Computed values

## C$_{6}$H$_{4}$ClNO$_{2}$ [#1], at 2 GPa
HSE06+D3(BJ) results
electron effective mass m*: 2.49 m0

## ordered Ba2Cu2Te0.5S0.5Se2 [P-1, triclinic]
HSE06 results
theoretical minimum direct energy gap: 1.813 eV

## LaZrCo2Ge2 [P-3m1]
vdW-DF2 results
cell volume per atom: 20.0 Å^3/atom

## NiRu3Co2 [Amm2], +4.5% biaxial strain in the (100) plane, other dimensions held
r²SCAN results
density of states within about 0.2 eV of the Fermi energy: 1.161 states/eV per atom
spin polarization near E$_{F}$: -8.43 %
maximum site-projected spin moment: 1.991 Bohr magnetons
ΔE vs. the undeformed cell: 77.88 meV atom⁻¹
⟨σ$_{∥}$⟩ (tension positive): 19.89 GPa